Simulation summary

r2SCAN50 run on NaCaSb [F-43m] finished: theoretical direct band gap = 4.399 eV
PBEsol run on RuPtAl2 [P4/mmm] finished: bulk modulus B0 = 218 GPa
BEEF-vdW run on orthorhombic ordered BaRhSi2.5Ge0.5 [Amm2] finished: formation enthalpy = -0.51 eV per atom
PBEsol+DMFT run on tetragonal Ca4IrRhAg2N2 [I4/mmm] finished: theoretical bandgap = 0.00 eV